Simulation summary

crystal & symmetry & functional & remark & formation enthalpy [eV atom⁻¹] \\
\hline
Cd3 S2 Se1 & #186 & HSE06 & doubtful: it includes the strain energy of another functional's geometry & -0.74 \\
Au2 Bi1 In1 Pd1 & #156 & PBEsol & - & 0.00 \\